Simulation summary

compound & space group & system & theory & remark & result \\
\hline
Co2SiGe & P4/mmm & +2% uniaxial strain along [110], other dimensions held & GGA-PBEsol & - & mean NN distance 2.465 Å; minimum distance from Co to its nearest neighbors 2.465 Å; maximum first-shell Co–neighbour separation r_max 2.465 Å \\
NaLiAl2Se4 & P4/mmm & on the lattice of NaLiSc2Se4 & GGA-PBE & - & mean NN distance 2.695 Å; average Al-site bond length (6 nearest neighbors) 2.770 Å \\
NbSSe & - & ultrathin sheet & GGA-PBEsol & - & mean NN distance 2.499 Å; height difference Δz between the highest and lowest atoms 3.220 Å; unit-cell parameter a 3.361 Å; average Nb-site bond length (6 nearest neighbors) 2.523 Å \\
TiZrHf2O8 & No. 6 & uniaxial ε_[001] = -3.6%, ε_⊥ = 0 & GGA-PBEsol & - & mean NN distance 2.005 Å; minimum distance from Zr to its nearest neighbors 2.010 Å; maximum first-shell Zr–neighbour separation r_max 2.268 Å \\
Cs5ClBr4 & No. 87 & under +4.5% shear between [100] and [001] & GGA-PBEsol & - & mean NN distance 3.516 Å; minimum distance from Cs to its nearest neighbors 3.475 Å; maximum first-shell Cs–neighbour separation r_max 3.625 Å \\
Al2ScN3 & No. 156 & (0001) plane strained biaxially by +2%, remaining dimensions unchanged & GGA-PBEsol & - & mean NN distance 1.942 Å; minimum distance from N to its nearest neighbors 1.906 Å; maximum first-shell N–neighbour separation r_max 2.144 Å \\
NiCoRuSi6 & No. 156 & under +4.5% shear between [0001] and [1-100] & GGA-PBEsol & - & mean NN distance 2.309 Å; minimum distance from Co to its nearest neighbors 2.262 Å; maximum first-shell Co–neighbour separation r_max 2.357 Å \\
V5B2Si T2 phase & - & (001) plane strained biaxially by +2%, remaining dimensions unchanged & r2SCAN meta-GGA & - & mean NN distance 2.207 Å; minimum distance from V to its nearest neighbors 2.248 Å; maximum first-shell V–neighbour separation r_max 2.677 Å \\
AlSc4YN6 & No. 6 & under +3.6% shear between [001] and [010] & GGA-PBEsol & - & mean NN distance 2.163 Å; minimum distance from Al to its nearest neighbors 2.096 Å; maximum first-shell Al–neighbour separation r_max 2.215 Å \\
WVC2 & No. 25 & using the TaWC2 cell parameters & r2SCAN meta-GGA & - & mean NN distance 2.226 Å; average V-site bond length (6 nearest neighbors) 2.237 Å \\
TiSe2 & - & ultrathin sheet, using the TiS2 cell parameters & GGA-PBEsol & - & mean NN distance 2.521 Å; height difference Δz between the highest and lowest atoms 3.318 Å; average Se-site bond length (3 nearest neighbors) 2.521 Å \\
CuNiCo2 & No. 44 & under +3.6% shear between [100] and [010] & GGA-PBEsol & - & mean NN distance 2.430 Å; minimum distance from Co to its nearest neighbors 2.424 Å; maximum first-shell Co–neighbour separation r_max 2.531 Å \\
ZnHgCdS3 & No. 156 & (0001) plane strained biaxially by -3.6%, remaining dimensions unchanged & GGA-PBEsol & - & mean NN distance 2.368 Å; minimum distance from Cd to its nearest neighbors 2.453 Å; maximum first-shell Cd–neighbour separation r_max 2.462 Å \\
NbTaY2O8 & No. 21 & uniaxial ε_[001] = +2.4%, ε_⊥ = 0 & GGA-PBE & - & mean NN distance 2.037 Å; minimum distance from Y to its nearest neighbors 2.183 Å; maximum first-shell Y–neighbour separation r_max 2.188 Å \\
VGaC2 & No. 160 & using the AlVC2 cell parameters & GGA-PBE & - & mean NN distance 1.904 Å; average Ga-site bond length (4 nearest neighbors) 2.024 Å \\
Al2FeLaO6 & No. 155 & using the LaLuAl2O6 cell parameters & GGA-PBE & - & mean NN distance 1.983 Å; average Fe-site bond length (3 nearest neighbors) 2.036 Å \\
Pb3Ge7 & R3m & on the lattice of Sn3Ge7 & GGA-PBEsol & - & mean NN distance 2.518 Å; average Pb-site bond length (4 nearest neighbors) 2.636 Å \\
WAs2O7 & P21/c & +2.4% biaxial strain in the (010) plane, other dimensions held & DFT-LDA & - & mean NN distance 1.739 Å; minimum distance from As to its nearest neighbors 1.707 Å; maximum first-shell As–neighbour separation r_max 2.334 Å \\
TaInO4 & No. 65 & using the InVO4 cell parameters & r2SCAN meta-GGA & - & mean NN distance 1.950 Å; average Ta-site bond length (6 nearest neighbors) 1.950 Å \\
V2ZrHfS8 & No. 10 & under +4.5% shear between [010] and [100] & PBE+D3(BJ) & - & mean NN distance 2.404 Å; minimum distance from V to its nearest neighbors 2.377 Å; maximum first-shell V–neighbour separation r_max 2.403 Å \\
ScGaO3 & R32 & on the lattice of InGaO3 & GGA-PBE & - & mean NN distance 2.057 Å; average Sc-site bond length (6 nearest neighbors) 2.171 Å \\
WO3 & No. 63 & uniaxial ε_[100] = -3%, ε_⊥ = 0 & GGA-PBE & doubtful & mean NN distance 1.810 Å; minimum distance from O to its nearest neighbors 1.780 Å \\
Hf3PbSr2O9 & No. 123 & under +1.2% shear between [100] and [001] & GGA-PBE & - & mean NN distance 2.236 Å; minimum distance from Hf to its nearest neighbors 2.065 Å; maximum first-shell Hf–neighbour separation r_max 2.082 Å \\
Au3RbPI & No. 156 & under +3% shear between [11-20] and [0001] & GGA-PBEsol & - & mean NN distance 2.580 Å \\
Sn2HfBa3O9 & No. 123 & uniaxial ε_[110] = +1%, ε_⊥ = 0 & GGA-PBEsol & - & mean NN distance 2.238 Å; minimum distance from O to its nearest neighbors 2.055 Å; maximum first-shell O–neighbour separation r_max 2.080 Å \\
Cs2IBr & No. 225 & (001) plane strained biaxially by +1.6%, remaining dimensions unchanged & GGA-PBEsol & - & mean NN distance 3.847 Å; minimum distance from I to its nearest neighbors 3.847 Å; maximum first-shell I–neighbour separation r_max 3.847 Å \\
RhHfSi & No. 189 & using the HfRhGe cell parameters & r2SCAN meta-GGA & - & mean NN distance 2.602 Å; average Si-site bond length (9 nearest neighbors) 2.667 Å \\
GaBSb2 & No. 160 & using the InBSb2 cell parameters & r2SCAN meta-GGA & - & mean NN distance 2.477 Å; average Ga-site bond length (4 nearest neighbors) 2.678 Å \\
W3MoS4Se4 & Cm & +4.5% shear strain between [001] and [010] & PBE+D3(BJ) & - & mean NN distance 2.435 Å; minimum distance from Se to its nearest neighbors 2.509 Å; maximum first-shell Se–neighbour separation r_max 2.549 Å \\
Zn2TeSe & No. 166 & using the Mn2TeSe cell parameters & GGA-PBEsol & - & mean NN distance 2.695 Å; average Zn-site bond length (6 nearest neighbors) 2.733 Å \\
Sr3BaF8 & No. 166 & (0001) plane strained biaxially by +1%, remaining dimensions unchanged & GGA-PBEsol & - & mean NN distance 2.508 Å; minimum distance from Sr to its nearest neighbors 2.480 Å; maximum first-shell Sr–neighbour separation r_max 2.550 Å \\
WSe2 & - & ultrathin sheet & GGA-PBEsol & - & mean NN distance 2.525 Å; height difference Δz between the highest and lowest atoms 3.351 Å; unit-cell parameter a 3.272 Å; average W-site bond length (6 nearest neighbors) 2.525 Å \\